{"compound": "freestanding (101)-oriented tetragonal Hf₀.₅Zr₀.₅O₂ (P42/nmc) thin film with a thickness of 6 cation layers", "system": "indexed on a 3.6 × 3.6 × 5.2 Å cell, Hf and Zr in alternate planes, bare, doped with 1 Y for Hf and 1 interstitial H per 45 Å² cell, dopants in the second cation layer", "method": "one-shot HSE06 on r²SCAN+rVV10 orbitals and geometries", "remark": "the same calculation in r2SCAN+rVV10 missed its lab check; the doped film is only metastable; the doped film is only metastable with the dopants in the middle", "segregation energy from the film's middle (negative if favorable) [eV per Y]": -0.635}